Computed values

hydroxylated monoclinic HfO2(-111), with 2.3 terminal OH and 2.3 bridging OH per nm², O atom (in AlClHO; bonded to H and Al, and to Hf of the surface) of the adsorbed product of the step O-AlMeCl* + H2O → O-AlCl(OH)* + CH4 (earlier: AlMe2Cl monomer binds at O-H and loses Me as CH4), coverage 0.76 per nm² by HSE06 ΔSCF on r²SCAN+rVV10 geometries (remark: its lab check passed, but had no case like this; the product may have lower forms) => O 1s binding energy (referenced to the vacuum level of the adsorbate-free surface, calibrated to one measured line) 537.60 eV, oxygen 1s core-electron binding energy shift (ΔCEBE) from the same level in the substrate 2.40 eV